First-principles data

Calculations on the P-vacancy pair ($\mathrm{P_{Si}}$–$\mathrm{V_{Si}}$) in 4H-carborundum (4H polytype, q = -1, S = 1, h and k sites of the Si sublattice, near-Cs symmetry) with DD-PBE0 on HSE06 geometries yield a total net spin on carbon atoms of 1.88 electrons, a total net spin on phosphorus atoms of 0.00 electrons and a total net spin on silicon atoms of 0.12 electrons.

With DD-PBE0 on HSE06 geometries, we obtain for the C-P pair ($\mathrm{C_{Si}}$–$\mathrm{P_{Si}}$) in α-quartz silicon(IV) oxide (charge state 0, total spin 1/2, approximate point group C1) (remark: this charge is never the stable one) a total net spin on carbon atoms of 0.68 electrons, a total net spin on oxygen atoms of 0.30 electrons, a total net spin on phosphorus atoms of 0.00 electrons and a total net spin on silicon atoms of 0.02 electrons.